SCAN+rVV10 gives Zn at the Co position (Zn_Co) in Ca3 Co1 O6 Sc1 (space group R-3c, no. 167) (1 in every 4 substituted) a cell spin magnetic moment of 1 Bohr magnetons and a largest local spin magnetic moment μ_spin of 0.227 Bohr magnetons. AM05 gives Cl substituting for O in a sheet of NiO2 (1 in 24) a cell spin magnetic moment of 1 Bohr magnetons and a largest local spin magnetic moment μ_spin of 0.174 Bohr magnetons. PBEsol+U gives a neutral S vacancy (V_S) in Fe1 O8 Rb1 S2 (space group P-3, no. 147) (36 atoms/cell) (remark: not the ground state) a cell spin magnetic moment of 15 Bohr magnetons and a largest local spin magnetic moment μ_spin of 4.273 Bohr magnetons. SCAN+rVV10 gives Ga at the Sn position (Ga_Sn) in Ca6 O8 Sn1 (space group Fm-3m, no. 225) (1 in every 4 substituted) a cell spin magnetic moment of 1 Bohr magnetons and a largest local spin magnetic moment μ_spin of 0.128 Bohr magnetons. DFT-PBEsol gives Ga at the C position (Ga_C) in B1 C4 Cu1 N4 (space group P-43m, no. 215) (1 in every 16 substituted) a cell spin magnetic moment of 0.999 Bohr magnetons and a largest local spin magnetic moment μ_spin of 0.373 Bohr magnetons. mTASK predicts that W at the Ag position (W_Ag) in Ag1 B1 C4 N4 (space group P-43m, no. 215) (1 in every 4 substituted) has a cell spin magnetic moment of 0.992 Bohr magnetons and a largest local spin magnetic moment μ_spin of 0.303 Bohr magnetons. PBEsol+SOC gives a neutral Mg vacancy (V_Mg) in Cd1 Mg1 Se3 Zn1 (space group P3m1, no. 156) (54 atoms/cell) (remark: doubtful: the moment doesn't fit the electron count, so bands are partly filled on this k-mesh) a cell spin magnetic moment of 1.299 Bohr magnetons, a largest local spin magnetic moment μ_spin of 0.207 Bohr magnetons and a largest magnitude of the atomic orbital moment μ_L of 0.008 Bohr magnetons. DFT (LDA) predicts that Ga substituting for Sn (site 1 of 2) in NaLiSn2Br6 (space group R3) (1 in 6) has a cell spin magnetic moment of 1 Bohr magnetons and a largest local spin magnetic moment μ_spin of 0.319 Bohr magnetons.